r2SCAN+D3(BJ) gives Zr2TiSe4S2 (space group C2/m) an atomic volume of 23.5 A^3/atom.